First-principles data

ωB97X-D3(BJ) predicts that gaseous Sn(O2CH)⁺ (singlet, cation of: (formato)tin) has a r(Sn-O) (center to ligand) of 2.147 Å and a bond angle ∠(O–Sn–O) of 61 deg. optB88-vdW//rev-vdW-DF2 predicts that chlorine-assisted activation HI* + Cl* → HCl* + I* on Mo(110) precovered with 8.9 Cl per nm² (1.12 nm² cell) (remark: the same calculation in rev-vdW-DF2 missed its lab check on clean surfaces' barriers; the layer rearranges into a higher form than its reference, and a lower one may exist) has a reverse activation barrier from the separately adsorbed products of 0.82 eV. r2SCAN-D4/SMD//B3LYP-D4 gives the aqueous cleavage of the Si-O bond of SiF2-O in the ring SiF2O(SiH2O) (a cluster model of strained SiO2) by OH⁻ (3 further explicit waters, etchant at 1 mol/L, associative path) (remark: this method missed its lab check; rough, as its top isn't a saddle) a ΔG‡(25 °C, largest rise from reactants or any earlier minimum) of 33.0 kJ/mol and a log10 of the Eyring rate constant per bond (s⁻¹) at 25 °C and 1 M etchant of 7.0. r2SCAN+rVV10 gives Mo_3 supported on hydroxylated α-Al2O3 (0001) with 15.3 bridging OH/nm² (lowest form found, unreacted with the surface) (remark: this method missed its lab check; rests on an intact structure that is metastable against reacting with the surface) a cluster binding energy per atom vs. separated adatoms on the surface (positive = bound) of 1.57 eV and a detachment energy of one atom to an isolated adatom of 1.82 eV. DFT (PBEsol) gives pseudomorphic Al on Zr(0001) (remark: the same calculation in r2SCAN+rVV10 missed its lab check on wetting) a differential formation energy per atom of monolayer 1, unstrained bulk metal reference (wetting if negative) of -0.44 eV, a layer-resolved formation energy per atom, ML 2, relative to unstrained bulk metal of 0.08 eV, a layer-resolved formation energy per atom, ML 3, relative to unstrained bulk metal of 0.03 eV, a change in surface energy on adding the first monolayer, relative to the bulk metal of -0.80 J/m2, a binding energy per atom of the first monolayer relative to free atoms (positive = bound) of 4.25 eV and an energy of the substrate-capped first monolayer relative to the uncapped overlayer, per film atom of 0.09 eV. r2SCAN meta-GGA gives an In atom (neighbours O at 2.10, 2.10, 2.13 and 2.14 Å; H at 2.06 Å; nearest metal Zn at 3.05 Å; 2.06 Å from the defect) at interstitial H (charge 0; as H on metal; nearest metals Zn at 1.8 Å, In at 2.1 Å, In at 2.7 Å, Ga at 3.2 Å and In at 3.5 Å) in a-InGaZnO4 model prepared by cooling at 270 K/ps (remark: a learned potential made the glass; the structure isn't a minimum in HSE06; this form is never the stable one in HSE06) a site-projected s spin magnetisation (PAW sphere) of -0.009 electrons, a p-projected spin density integrated over the atomic PAW sphere of 0.006 electrons and a d spin density integrated over the atom's PAW sphere of 0.018 electrons. ωB97X-D3(BJ) gives gaseous Mn(CO)4⁻ (triplet, anion of: tetracarbonylmanganese) a shortest Mn–C bond length (central atom to ligand) of 1.782 Å, a longest Mn–C distance from the central atom to a ligand of 1.832 Å, a minimum C-Mn-C angle of 96 deg and a maximum C-Mn-C angle of 155 deg. HSE06 hybrid DFT predicts that Pd3B (space group Pnma, no. 62) (r2SCAN structure, axes c < a < b) has a ⟨v_F⟩ of 6.77 ×10⁵ m/s. DFT (PBEsol) predicts that a supported Mn_5 cluster on a single layer of WS2 (lowest form found, unreacted with the surface) (remark: the same calculation in r2SCAN+rVV10 missed its lab check; rests on an intact structure that is metastable against reacting with the surface) has a reaction energy for dissociation into adsorbed fragments of 3 and 2 atoms of 2.05 eV. r2SCAN+rVV10//rev-vdW-DF2 gives surface-bound NO on the Ni-terminated (100) plane of delta-phase Ni2Si (unit-cell axes b < a < c) (1.05 nm² cell) (remark: not checked against measurements; the surface itself rearranges) a ΔE_ads per adsorbate (mean, 11.5 nm^-2, negative = exothermic) of -1.55 eV and a ΔE_ads per adsorbate (mean, 13.4 nm^-2, negative = exothermic) of -1.42 eV. rev-vdW-DF2//r2SCAN+rVV10 gives HfF4 adsorbed on hydroxylated anatase TiO2(001), with 4.7 terminal OH per nm² (coverage 0.78 per nm², intact) (remark: not checked against measurements; the real surface's reconstruction is left out) an adsorption energy, defined as E(adsorbate/surface) − E(surface) − E(free adsorbate) of -1.62 eV. ωB97M-V/C-PCM//B3LYP-D4 predicts that aqueous Si-O scission with NH3 as the etching species (Si(OSiH3)2(OH)-OSiH3 cluster for SiO2) (3 further explicit waters, etchant at 1 mol/L, associative path) (remark: this method missed its lab check) has a ΔG of the reactant complex vs. separated reactants (25 °C) of 16.5 kJ/mol, a relative Gibbs energy of TS1 (Si-N formation, 25 °C, separated reactants taken as zero) of 58.5 kJ/mol, a ΔG of the first intermediate (adduct) vs. separated reactants at 25 °C of 50.8 kJ/mol, a free energy of the second transition state (formation of the Si–O bond) relative to the isolated reactants at 25 °C of 87.6 kJ/mol, a ΔG(IM2) relative to isolated reactants (adduct, T = 25 °C) of 83.6 kJ/mol and a Gibbs energy ΔG of transition state 3 (involving 2 hydrogen transfers) at 25 °C referenced to the reactants at infinite separation of 114.2 kJ/mol. rev-vdW-DF2//r2SCAN+rVV10 predicts that the reaction O-H* + HfI4 → O-HfI3* + HI on TiN(111), with a full layer of O in the places of the next N, and H on one O in three (0.93 nm² cell) (remark: r2SCAN+rVV10 missed its lab check on barriers) has an activation barrier from the adsorbed state of 0.63 eV and a transition-state energy referenced to the reactants at infinite separation of -0.61 eV. rev-vdW-DF2 on r2SCAN+rVV10 geometries gives one H2 molecule in vitreous Si4O5N2 (remark: not checked against measurements; a learned potential made the glass; in some cells the top is approximate, as no saddle converged) a median permeation barrier over 5 cells (highest point on the lowest-barrier path through the glass, relative to the free gas) of 0.61 eV and a migration barrier from the lowest-energy site to the highest saddle point on the most favorable path through the glass, median across 5 simulation cells of 0.76 eV. r2SCAN meta-GGA predicts that Th solute at the Σ3 (111)[1-10] STGB in fcc Ir (one solute atom per 0.77 nm²) (remark: only its sign was checked against measurements) has a Δ(2γ_int) per solute atom in the Rice-Wang model, solute at its most stable site on either fracture surface (negative = embrittling) of -4.16 eV and a ΔW_sep per unit area with the solute on its preferred fracture surface, at the most stable site of -0.87 J/m2. r2SCAN meta-GGA gives RuAl (CsCl prototype), Σ5 (310)[001] symmetric tilt GB, Mo on Al site (substituting on the most compressed Al site, one solute atom per 0.84 nm²) (remark: not checked against measurements) an impurity segregation energy with respect to a substitutional lattice site in bulk RuAl (negative if bound) of 1.02 eV. DFT (PBEsol) gives interstitial chlorine in 3C-carborundum (space group F-43m, no. 216) (charge +1) (remark: from a small supercell, whose images affect the defect strongly) a smallest eigenvalue of the on-site force-constant matrix of Cl of 5.8 eV/Å², a Cl self-force constant in the principal direction of intermediate stiffness of 20.0 eV/Å² and a Cl self-force constant along the stiffest principal axis of 51.9 eV/Å². HSE06 on r2SCAN geometries predicts that an O atom (bonded to 3 In and 1 Ga; to 2 In and 1 Ga without the defect; 2.71 Å from the defect) at interstitial H (charge -1; as H on metal; nearest metals In at 1.9 Å, In at 2.0 Å, Ga at 2.8 Å, Ga at 3.0 Å and In at 3.3 Å) in amorphous In-Ga-Zn oxide (In:Ga:Zn = 2:2:1) (remark: such values missed their lab check; a learned potential made the glass; usually not the lowest form at this charge) has a ¹⁷O quadrupolar coupling constant C_Q of -2.38 MHz. rev-vdW-DF2 predicts that the band of the bend of OH bonded to Si (mixed with the Si-O stretch of OH bonded to Si; the lower in wavenumber of 2 such; 2 modes per cell) at the reacting site before the step O-H* + MoOCl4 → O-MoOCl3* + HCl on (101)-oriented alpha-cristobalite SiO2 with 4.9 Q3 Si-OH surface sites per nm² (1.6 nm² cell) (remark: not checked against measurements) has a surface-normal component of the infrared intensity per cell of 180 km/mol. r2SCAN+rVV10 gives a gain peak (mostly the C-H stretch of CH3 bonded to N; the higher in wavenumber of 2 such) in the infrared difference spectrum (after less before, reacting groups only, field normal to the surface, 20 cm-1 line width) of the step N-H* + Hf(NMe2)4 → N-Hf(NMe2)3* + HNMe2 on AlN(10-10), with one NH2 on each top Al and one H on each top N (0.9 nm² cell) (remark: noisy force constants; the product may have lower forms) a harmonic vibrational frequency of 3081 cm^-1. r2SCAN meta-GGA predicts that an O atom (bonded to 2 Ga and 1 Zn; 3.60 Å from the defect) at an O vacancy (charge +2; the missing O was bonded to 2 In and 1 Zn; nearest metals In at 2.2 Å, In at 2.5 Å, Zn at 2.7 Å, Ga at 3.4 Å and Ga at 3.5 Å) in a-In–Ga–Zn–O with cation ratio In:Ga:Zn = 1:3:2 (remark: not checked against measurements; a learned potential made the glass; includes a lasting rearrangement of the glass; without the cell's charged background, about 0.2 eV higher per unit of positive charge; with the core hole its sign may differ) has an O 1s binding energy shift in the initial-state approximation, relative to the O mean in the pristine film of 0.27 eV and an initial-state O 1s core-level binding energy shift relative to the same atom in the defect-free structure of -0.09 eV. r2SCAN ΔSCF predicts that an O atom (neighbours Ga at 1.89 Å (which has 5 O), In at 2.16 Å (6 O), In at 2.26 Å (6 O), In at 2.33 Å (6 O)) in a-In–Ga–Zn–O with cation ratio In:Ga:Zn = 10:1:1 (defect-free, quenched sample 3) (remark: not checked against measurements; a learned potential made the glass) has an O 1s core-level shift (CLS) from the mean O binding energy in the pristine film of 0.09 eV. B2GP-PLYP-D3(BJ)//ωB97X-D3(BJ) predicts that the gas-phase dissociative ionization e⁻ + AlMe(OH2) → AlMe + H2O⁺ + 2 e⁻ (remark: not checked against measurements) has a reaction threshold energy from thermochemistry at 0 K of 12.74 eV. DLPNO-CCSD(T)/CBS//B3LYP-D4 plus ωB97M-V/SMD solvation gives the hydrolysis of the Si-Si bond in SiH2F-SiH3 (a cluster model of silicon) in aqueous solution (3 further explicit waters, in pure water, associative path) (remark: this method missed its lab check; the vibrations don't confirm a saddle) a ΔG‡(25 °C, largest rise from reactants or any earlier minimum) of 107.2 kJ/mol and a log10 of the reaction rate per bond in 1/s from the Eyring equation for pure water at 25 °C of -6.0.